First-principles data

Crystal, Symmetry, Functional, Alloy formation energy referenced to the Im-3m phases of barium and cesium [meV per atom]
cubic CsBa, Pm-3m, PET-OMat-S (machine-learned potential), 213.0